Calculated properties

formula & space group & functional & result \\
\hline
C3H7O5P & P21/c & r²SCAN+rVV10 & electron DOS effective mass 11 m₀; NC (300 K) 8.6e+20 per cm³; energy distance from the lowest conduction band to the next 0.00 eV; hole effective mass mp* 9.6 m₀; valence-band density-of-states effective mass 5.2 m₀; valence band effective density of states Nv at 300 K 3e+20 per cm³ \\
FeSi64 & P-43m & DFT (r2SCAN) & electron DOS effective mass 0.69 m₀; NC (300 K) 1.4e+19 per cm³; separation between the lowest conduction band and the next one of the same spin 0.05 eV; hole effective mass mp* 2.9 m₀; valence-band density-of-states effective mass 3.8 m₀; valence band effective density of states Nv at 300 K 1.8e+20 per cm³ \\
Cu2 N4 Sr5 & P4/ncc & DFT (r2SCAN) & electron DOS effective mass 0.66 m₀; NC (300 K) 1.3e+19 per cm³; energy distance from the lowest conduction band to the next 0.22 eV; hole effective mass mp* 12 m₀; valence-band density-of-states effective mass 19 m₀; valence band effective density of states Nv at 300 K 2.1e+21 per cm³ \\
Cl2 F4 Pb1 Rb2 & I4/mmm & r²SCAN+rVV10 & electron DOS effective mass 0.96 m₀; NC (300 K) 2.4e+19 per cm³; energy distance from the lowest conduction band to the next 3.82 eV; hole effective mass mp* 16 m₀; valence-band density-of-states effective mass 23 m₀; valence band effective density of states Nv at 300 K 2.7e+21 per cm³ \\
ordered NaBr0.75Cl0.25 & Pm-3m & r²SCAN+rVV10 & electron DOS effective mass 0.34 m₀; NC (300 K) 5e+18 per cm³; energy distance from the lowest conduction band to the next 1.91 eV; hole effective mass mp* 2.5 m₀; valence-band density-of-states effective mass 6.1 m₀; valence band effective density of states Nv at 300 K 3.8e+20 per cm³ \\
Au1 H4 Rb3 & Pmmn & DFT (r2SCAN) & electron DOS effective mass 0.74 m₀; NC (300 K) 1.6e+19 per cm³; energy distance from the lowest conduction band to the next 0.59 eV; hole effective mass mp* 1.6 m₀; valence-band density-of-states effective mass 1.7 m₀; valence band effective density of states Nv at 300 K 5.7e+19 per cm³ \\
lucabindiite (KAs4O6Cl) & - & r²SCAN+rVV10 & electron DOS effective mass 1.9 m₀; NC (300 K) 6.7e+19 per cm³; energy distance from the lowest conduction band to the next 1.14 eV; hole effective mass mp* 1.6 m₀; valence-band density-of-states effective mass 5.7 m₀; valence band effective density of states Nv at 300 K 3.4e+20 per cm³ \\
NdP3O9·3H2O & P-6 & DFT (r2SCAN) & electron DOS effective mass 0.53 m₀; NC (300 K) 9.7e+18 per cm³; energy distance from the lowest conduction band to the next 1.33 eV; hole effective mass mp* 14 m₀; valence-band density-of-states effective mass 21 m₀; valence band effective density of states Nv at 300 K 2.3e+21 per cm³ \\
Bi1 Hg1 In1 S4 & Imma & r²SCAN+rVV10 & electron DOS effective mass 0.34 m₀; NC (300 K) 5e+18 per cm³; energy distance from the lowest conduction band to the next 0.09 eV; hole effective mass mp* 1.5 m₀; valence-band density-of-states effective mass 4.8 m₀; valence band effective density of states Nv at 300 K 2.7e+20 per cm³ \\
Sr8Mg3FeMo4O24 & C2/m & r²SCAN+U & electron DOS effective mass 2.0 m₀; NC (300 K) 7.2e+19 per cm³; separation between the lowest conduction band and the next one of the same spin 0.04 eV; valence-band density-of-states effective mass 13 m₀; valence band effective density of states Nv at 300 K 1.1e+21 per cm³; valence-band separation Ev1 − Ev2 within the VBM spin channel 1.29 eV \\
Au1 Rh1 S2 & C2/c & DFT (r2SCAN) & electron DOS effective mass 0.56 m₀; NC (300 K) 1e+19 per cm³; energy distance from the lowest conduction band to the next 0.89 eV; hole effective mass mp* 0.55 m₀; valence-band density-of-states effective mass 2.2 m₀; valence band effective density of states Nv at 300 K 8.4e+19 per cm³ \\
CaSiSe3 & P21/c & r²SCAN+rVV10 & electron DOS effective mass 2.0 m₀; NC (300 K) 7.2e+19 per cm³; energy distance from the lowest conduction band to the next 0.24 eV; hole effective mass mp* 2.0 m₀; valence-band density-of-states effective mass 2.1 m₀; valence band effective density of states Nv at 300 K 7.4e+19 per cm³ \\
Ce1 Mn1 Na2 Se4 & P2/m & DFT (r2SCAN) & electron DOS effective mass 29 m₀; NC (300 K) 3.9e+21 per cm³; separation between the lowest conduction band and the next one of the same spin 0.00 eV; hole effective mass mp* 1.3 m₀; valence-band density-of-states effective mass 2.5 m₀; valence band effective density of states Nv at 300 K 1e+20 per cm³ \\
LiSrCuO2 & P2/c & DFT (r2SCAN) & electron DOS effective mass 0.96 m₀; NC (300 K) 2.4e+19 per cm³; energy distance from the lowest conduction band to the next 0.14 eV; hole effective mass mp* 1.0 m₀; valence-band density-of-states effective mass 1.1 m₀; valence band effective density of states Nv at 300 K 3e+19 per cm³ \\
lead aluminate (PbAl2O4) & Ama2 & DFT (r2SCAN) & electron DOS effective mass 2.0 m₀; NC (300 K) 7.2e+19 per cm³; energy distance from the lowest conduction band to the next 1.06 eV; hole effective mass mp* 2.5 m₀; valence-band density-of-states effective mass 5.7 m₀; valence band effective density of states Nv at 300 K 3.4e+20 per cm³ \\
O2 Rb1 Sc1 & R-3m & DFT (r2SCAN) & electron DOS effective mass 1.5 m₀; NC (300 K) 4.5e+19 per cm³; energy distance from the lowest conduction band to the next 2.05 eV; hole effective mass mp* 2.0 m₀; valence-band density-of-states effective mass 7.9 m₀; valence band effective density of states Nv at 300 K 5.6e+20 per cm³ \\
C10H12N8O4 & C2/c & r²SCAN+rVV10 & electron DOS effective mass 12 m₀; NC (300 K) 1e+21 per cm³; energy distance from the lowest conduction band to the next 0.00 eV; hole effective mass mp* 24 m₀; valence-band density-of-states effective mass 17 m₀; valence band effective density of states Nv at 300 K 1.8e+21 per cm³ \\
S2 Se2 Ta1 Tl3 & Fmm2 & r²SCAN+rVV10 & electron DOS effective mass 4.1 m₀; NC (300 K) 2.1e+20 per cm³; energy distance from the lowest conduction band to the next 0.03 eV; hole effective mass mp* 0.65 m₀; valence-band density-of-states effective mass 0.78 m₀; valence band effective density of states Nv at 300 K 1.7e+19 per cm³ \\
Cl3 Gd2 N1 & Pbcn & DFT (r2SCAN) & electron DOS effective mass 12 m₀; NC (300 K) 1.1e+21 per cm³; separation between the lowest conduction band and the next one of the same spin 0.00 eV; hole effective mass mp* 3.6 m₀; valence-band density-of-states effective mass 5.8 m₀; valence band effective density of states Nv at 300 K 3.5e+20 per cm³ \\
trirutile iron tellurate & - & r²SCAN+U & electron DOS effective mass 4.5 m₀; NC (300 K) 2.4e+20 per cm³; separation between the lowest conduction band and the next one of the same spin 0.00 eV; hole effective mass mp* 2.0 m₀; valence-band density-of-states effective mass 1.9 m₀; valence band effective density of states Nv at 300 K 6.7e+19 per cm³ \\
MgBe2Se3 & Cc & DFT (r2SCAN) & electron DOS effective mass 0.39 m₀; NC (300 K) 6.2e+18 per cm³; energy distance from the lowest conduction band to the next 1.45 eV; hole effective mass mp* 0.78 m₀; valence-band density-of-states effective mass 1.3 m₀; valence band effective density of states Nv at 300 K 3.9e+19 per cm³ \\
KRuIrO6 & P312 & DFT (r2SCAN) & electron DOS effective mass 6.8 m₀; NC (300 K) 4.4e+20 per cm³; separation between the lowest conduction band and the next one of the same spin 0.24 eV; separation between Ec↑ and Ec↓ 0.42 eV; hole effective mass mp* 0.96 m₀; valence-band density-of-states effective mass 1.7 m₀ \\
C8H5NO8U & C2/c & r²SCAN+rVV10 & electron DOS effective mass 44 m₀; NC (300 K) 7.4e+21 per cm³; energy distance from the lowest conduction band to the next 0.00 eV; hole effective mass mp* 3.1 m₀; valence-band density-of-states effective mass 4.4 m₀; valence band effective density of states Nv at 300 K 2.3e+20 per cm³ \\
Cs2 Fe1 H6 Li1 & P-3m1 & DFT (r2SCAN) & electron DOS effective mass 7.4 m₀; NC (300 K) 5e+20 per cm³; separation between the lowest conduction band and the next one of the same spin 0.58 eV; valence-band density-of-states effective mass 25 m₀; valence band effective density of states Nv at 300 K 3.1e+21 per cm³; valence-band separation Ev1 − Ev2 within the VBM spin channel 0.16 eV \\
CsZnRhF6 & Imma & DFT (r2SCAN) & electron DOS effective mass 4.4 m₀; NC (300 K) 2.3e+20 per cm³; energy distance from the lowest conduction band to the next 0.85 eV; hole effective mass mp* 5.6 m₀; valence-band density-of-states effective mass 9.1 m₀; valence band effective density of states Nv at 300 K 6.9e+20 per cm³ \\
Cu1 Pu1 Se3 Tl1 & Cmcm & r²SCAN+rVV10 & electron DOS effective mass 7.9 m₀; NC (300 K) 5.6e+20 per cm³; separation between the lowest conduction band and the next one of the same spin 0.00 eV; separation between Ec↑ and Ec↓ 1.39 eV; hole effective mass mp* 2.9 m₀; valence-band density-of-states effective mass 3.6 m₀ \\
C4 Ca1 O12 Zn3 & R32 & DFT (r2SCAN) & electron DOS effective mass 1.7 m₀; NC (300 K) 5.5e+19 per cm³; energy distance from the lowest conduction band to the next 0.64 eV; hole effective mass mp* 3.4 m₀; valence-band density-of-states effective mass 3.4 m₀; valence band effective density of states Nv at 300 K 1.6e+20 per cm³ \\
Cl6 Rb1 Ru1 Zn1 & P312 & r²SCAN+rVV10 & electron DOS effective mass 9.2 m₀; NC (300 K) 7e+20 per cm³; separation between the lowest conduction band and the next one of the same spin 0.00 eV; separation between Ec↑ and Ec↓ 1.39 eV; hole effective mass mp* 16 m₀; valence-band density-of-states effective mass 8.4 m₀ \\
Cs1 O12 P4 Y1 & P2_1/c & DFT (r2SCAN) & electron DOS effective mass 0.56 m₀; NC (300 K) 1e+19 per cm³; energy distance from the lowest conduction band to the next 0.33 eV; hole effective mass mp* 31 m₀; valence-band density-of-states effective mass 15 m₀; valence band effective density of states Nv at 300 K 1.5e+21 per cm³ \\
Al1 Li3 O4 Rb2 & Ibam & DFT (r2SCAN) & electron DOS effective mass 0.45 m₀; NC (300 K) 7.5e+18 per cm³; energy distance from the lowest conduction band to the next 1.18 eV; hole effective mass mp* 2.7 m₀; valence-band density-of-states effective mass 2.7 m₀; valence band effective density of states Nv at 300 K 1.1e+20 per cm³ \\
Gd1 O6 Ru1 Sr2 & I4/m & DFT (r2SCAN) & electron DOS effective mass 1.7 m₀; NC (300 K) 5.4e+19 per cm³; separation between the lowest conduction band and the next one of the same spin 0.41 eV; hole effective mass mp* 4.5 m₀; valence-band density-of-states effective mass 8.1 m₀; valence band effective density of states Nv at 300 K 5.8e+20 per cm³ \\
N2 W1 Zn1 & P6_3/mmc & DFT (r2SCAN) & electron DOS effective mass 1.6 m₀; NC (300 K) 5e+19 per cm³; energy distance from the lowest conduction band to the next 1.21 eV; hole effective mass mp* 0.66 m₀; valence-band density-of-states effective mass 0.65 m₀; valence band effective density of states Nv at 300 K 1.3e+19 per cm³ \\